Calculated properties

| formula | case | functional | remark | surface energy per unit area [J m-2] |
|---|---|---|---|---|
| B20 nickel monosilicide | (0 0 1) face, 4.5 Å thick film | r²SCAN+rVV10 | doubtful: it includes the strain energy of another functional's geometry | 1.29 |